First-principles data

Calculations on Zr8Fe3Ni (P422) with mBEEF yield a formation energy per atom of -0.2 eV atom⁻¹.
Calculations on Ba3Sr3Se2Te4 (C2) with r²SCAN+D3(BJ) (remark: doubtful: it includes the strain energy of another functional's geometry) yield a formation energy per atom of -2.2 eV atom⁻¹.
With optB88-vdW, we obtain for NaO3At (R3c) (remark: doubtful: it includes the strain energy of another functional's geometry) a formation energy per atom of -1.2 eV atom⁻¹.
With r²SCAN, we obtain for tetragonal Lu2Ga (I4/mmm) a formation energy per atom of -0.4 eV atom⁻¹.
With PET-MAD-S 1.6+D3(BJ) (machine-learned potential), we obtain for cubic KTaF6 (Fm-3m) a formation energy per atom of -3.5 eV atom⁻¹.
With AM05, we obtain for monoclinic ZnHg3SSeTe2 (Cm) a formation energy per atom of -0.3 eV atom⁻¹.
Calculations on Cu2Al (P4/nmm) with HSE06 yield a formation energy per atom of 0.0 eV atom⁻¹. Measurements on Cu2Al (phase not stated) find a formation enthalpy of -16.5 kcal/mol (298 K).
Calculations on tetragonal CaCdSi (P4/nmm) with HSE06 (remark: doubtful: it includes the strain energy of another functional's geometry) yield a formation energy per atom of -0.3 eV atom⁻¹.
With vdW-DF-cx, we obtain for Sc2Cd (Cmcm) a formation energy per atom of -0.3 eV atom⁻¹.
With r²SCAN-L, we obtain for hexagonal W3Ru5 (P-6m2) (remark: doubtful: it includes the strain energy of another functional's geometry) a formation energy per atom of 0.1 eV atom⁻¹.
With PBEsol, we obtain for tetragonal MgAgCu2 (P4/mmm) a formation energy per atom of 0.0 eV atom⁻¹.
With HSE06, we obtain for Ru2CuAl3 (P4/mmm) a formation energy per atom of -0.7 eV atom⁻¹.
With r²SCAN+rVV10, we obtain for tetragonal LaIr2GeSi (I4mm) a formation energy per atom of -1.0 eV atom⁻¹.
Calculations on SrHg2In2 (I4/mmm) with RPA@r²SCAN yield a formation energy per atom of -0.4 eV atom⁻¹.
Calculations on InGa3Sb2As2 (Pmm2) with r²SCAN yield a formation energy per atom of -0.3 eV atom⁻¹.
With r²SCAN, we obtain for Ti2TaMoNb2C6 (C2) a formation energy per atom of -0.7 eV atom⁻¹.
Calculations on rhombohedral In4Ga3As7 (R3m) with PET-OMAD-S (machine-learned potential) yield a formation energy per atom of -0.2 eV atom⁻¹.
With HSE06, we obtain for tetragonal Cd2SiGeN4 (I-4) a formation energy per atom of -0.3 eV atom⁻¹.
With r²SCAN, we obtain for trigonal Pb3Se2Te (P-3m1) a formation energy per atom of -0.6 eV atom⁻¹.
Calculations on Cu2ZnGeSeSTe2 (Cm) with HSE06 yield a formation energy per atom of -0.4 eV atom⁻¹.
Calculations on BaCdSn (P63/mmc) with mBEEF yield a formation energy per atom of -0.7 eV atom⁻¹.
With r²SCAN+rVV10+SOC, we obtain for orthorhombic ScW2B4 (Immm) a formation energy per atom of -0.7 eV atom⁻¹.
With MACE-MPA-0 (machine-learned potential), we obtain for tetragonal LaIrSb (I4_1md) a formation energy per atom of -0.8 eV atom⁻¹.
Calculations on monoclinic Lu3GaC2F4 (Cm) with PET-MAD-S 1.6 (machine-learned potential) yield a formation energy per atom of -2.4 eV atom⁻¹.